Formula, Case, Method, Remark, Scatter (1σ) of the core-level In 3d binding-energy shift (over 11 sites where that is In) [eV]
amorphous oxide with a metal composition of In:Ga:Zn = 2:3:1, nearest metal to an H on metal at interstitial H (charge -1), HSE06 ΔSCF on r2SCAN geometries, not checked against measurements; a learned potential made the glass; some sites aren't minima in HSE06; some sites include a lasting rearrangement of the glass; most sites probably have a lower form, 0.35